DFT results

- GeH3Cl (Cmc21), at 3 GPa: HSE06+D3 (remark: without LO-TO splitting) highest Γ-point phonon frequency 2270 cm^-1
- MnSr2O3 (Immm, no. 71): rigid-ion Morse (force field) (remark: doubtful: it relaxed to a cell whose proportions differ from the given one's by over 8%; without LO-TO splitting) highest Γ-point phonon frequency 574 cm^-1
- CsSnH (Ama2): r2SCAN meta-GGA (remark: without LO-TO splitting) highest Γ-point phonon frequency 1568 cm^-1
- InGa5N4As2 (P1): PET-OMat-S (machine-learned potential) (remark: without LO-TO splitting) highest Γ-point phonon frequency 560 cm^-1